SnGe [P63mc, #186]
functional: GGA-PBEsol
formation energy: 0.04 eV atom⁻¹

BaCaRu2O6 [I-42m, #121]
functional: optB88-vdW
formation energy: -2.15 eV atom⁻¹

Rb3GdO3 [I-43m, #217]
functional: PBE+U
formation energy: -2.02 eV atom⁻¹

HfCrN2 [Pmm2, #25]
functional: GGA-PBEsol
formation energy: -1.08 eV atom⁻¹

PbPSe3 [P21/c, #14]
functional: GGA-PBEsol
formation energy: -0.31 eV atom⁻¹

TaW3 [Ama2]
functional: r²SCAN
formation energy: 0.05 eV atom⁻¹

Nb3Ni2Al7 [Fmmm, #69]
functional: GGA-PBE
remark: doubtful: it includes the strain energy of another functional's geometry
formation energy: -0.22 eV atom⁻¹

B2NAs [P-6m2, #187]
functional: rev-vdW-DF2
formation energy: 0.69 eV atom⁻¹

BiSbS3 [Cm]
functional: LDA
remark: doubtful: it includes the strain energy of another functional's geometry
formation energy: -0.36 eV atom⁻¹

Na5CrF8 [R-3m, #166]
functional: PBE+U
formation energy: -3.02 eV atom⁻¹

ZnCo3C [Pm-3m, #221]
functional: GGA-PBEsol
remark: doubtful: it includes the strain energy of another functional's geometry
formation energy: -0.04 eV atom⁻¹

NbAg [Cmmm]
functional: GGA-PBE
remark: doubtful: it includes the strain energy of another functional's geometry
formation energy: 0.26 eV atom⁻¹